Calculations on FePO₄ in P6₄22 with HSE06 (remark: not the ground state) yield a calculated bandgap energy of 3.83 eV.
Calculations on ordered Ga₀.₅Al₀.₅As in P3m1 (-2% biaxial strain in the (0001) plane) with AM05 yield a calculated bandgap energy of 0.91 eV.
With PBE+D3(BJ), we obtain for VSnS₄ in P3m1 (+0.5% biaxial strain in the (0001) plane) a calculated bandgap energy of 0.00 eV.
Calculations on ZnO in F-43m with rSCAN yield a calculated bandgap energy of 1.15 eV. Experimentally, it has a band gap of 3.27 eV (zinc blende).
With optB88-vdW, we obtain for LiNb₂O₅ in Cmmm (+2.25% uniaxial strain along [010], other dimensions held) a calculated bandgap energy of 0.00 eV.
With HSE06, we obtain for B₃NP₂ in P3m1 a calculated bandgap energy of 1.62 eV.
Calculations on Rb₂AgMnF₆ in Fm-3m (+1.6% uniaxial strain along [111]) with vdW-DF-cx yield a calculated bandgap energy of 0.00 eV.
With HSE06@PBE, we obtain for RbPbCl₃ in Pm-3m (at 2 GPa) a calculated bandgap energy of 1.77 eV.